Task: estimate the HSE06 result for Ga3Al3As4P2 in P1 (remark: doubtful: it includes the strain energy of another functional's geometry).
Answer: energy of mixing from GaAlAs2 and GaAlP2 in the Cm structure 1.281 meV/atom

Task: estimate the r²SCAN+D3(BJ) result for GaAlAsP in Cm.
Answer: energy of mixing from GaAlAs2 and GaAlP2 in the Cm structure 1.966 meV/atom